crystal & space group & system & functional & distance from the F atom to its nearest neighbour, Te (charge +1) [Å] & displacement of the F atom from the lattice site (charge +1) [Å] & distance from the F atom to its nearest neighbour, Te (charge 0) [Å] & displacement of the F atom from the lattice site (charge 0) [Å] & distance from the F atom to its nearest neighbour, Te (charge -1) [Å] & displacement of the F atom from the lattice site (charge -1) [Å] \\
\hline
trigonal Te & P3121 & F on Te's site & DD-RSH-CAM & 1.98 & 1.14 & 1.98 & 1.12 & 1.97 & 1.17 \\